{"formula": "InGaZnO4", "sg": "P2/m", "case": "interstitial O, with its cations ordered, net spin 1 μB at charge +1 and 0 μB at charge 0", "xc": "DD-r2SCAN + one-dimensional multiphonon theory with HSE06 coupling", "remark": "from an extrapolated curve; other routes probably dominate; such values missed their lab check badly, and real capture can be far faster", "hole capture cross section by direct multiphonon emission at room temperature for the defect in charge state 0 [cm²]": 3.9e-16}
{"formula": "silanol-terminated SiO2(101) in the α-cristobalite structure, αOH = 4.9 OH/nm² (single silanols only)", "case": "reaction In-O-H* + Hf(NMe2)4 → In-O-Hf(NMe2)3* + HNMe2 (next cycle's ligand exchange; following O-H* + InMe3 → O-InMe2* + CH4 and then O-InMe2* + H2O → O-InMe(OH)* + CH4 and then O-InMe(OH)* + H2O → O-In(OH)2* + CH4; the grafted In is bonded to one O and one OH of the surface), periodic surface cell, 1.63 nm²", "xc": "transition-state theory on ωB97M-V//r2SCAN+rVV10", "remark": "r2SCAN+rVV10 missed its lab check on barriers; a barrierless path may exist; a lower path may exist; the products lie above the transition state", "log k (base 10, s⁻¹) referenced to the adsorbed state, T = 100 °C": 5.0, "log k (base 10, s⁻¹) referenced to the adsorbed state, T = 200 °C": 6.6, "log k (base 10, s⁻¹) referenced to the adsorbed state, T = 300 °C": 7.6, "log k (base 10, s⁻¹) referenced to the adsorbed state, T = 400 °C": 8.3}
{"formula": "freestanding (112)-oriented tetragonal HfO2 (P42/nmc) thin film with a thickness of 8 cation layers", "case": "orientation given in the axes of a 3.6 × 3.6 × 5.2 Å cell, both faces clean", "xc": "r2SCAN+rVV10", "remark": "not checked against measurements; it may have no barrier to the lower form; only metastable", "surface formation energy (mean of both faces) [J m⁻²]": 2.1, "energy measured from that of the bulk P21/c monoclinic structure [meV per cation]": 720.0, "E − E_min (E_min: lowest energy found for this film) [meV per cation]": 86, "abs(E_vac(top face) − E_vac(bottom face)) [eV]": 0.03}
{"formula": "diamond cubic silicon", "case": "V_Si–F_i complex, charge -1, spin 1, about C3v symmetry, nucleus: F with 1 Si at 1.63 Å, part of the defect, 2.82 Å from the atom with the most spin", "xc": "r2SCAN on HSE06 geometries", "remark": "rough, as it's sensitive to the k-mesh; in a test radical the isotropic part was over 25% off the all-electron value", "isotropic part of the fluorine-19 hyperfine coupling [MHz]": 29.2, "b(¹⁹F) in A∥ = a + 2b [MHz]": -6.39}
{"formula": "clean (0001) surface of ruthenium", "case": "C atom (in C2H4; bonded to 2 H and C, and to 2 Ru of the surface; one of 2 alike) of the adsorbed product of the step Et* → CH2=CH2* + H* (earlier: Et is adsorbed alone), surface coverage 0.99 nm⁻²", "xc": "RPBE ΔSCF on r2SCAN+rVV10 geometries", "remark": "the product may have lower forms", "C 1s binding energy (referenced to the Fermi level, calibrated to one measured line) [eV]": 284.34}
{"formula": "bare molybdenum(110)", "case": "reaction pyrrole → NC4H4* + H* (by N-H scission), 10 Pa gas pressure, 1.12 nm² cell", "xc": "transition-state theory on rev-vdW-DF2//r2SCAN+rVV10", "remark": "this method missed its lab check on sticking probabilities; with estimated vibrations", "log10 of the first-order rate constant for reaction of the adsorbed species, in s⁻¹, at 250 °C": 6.5}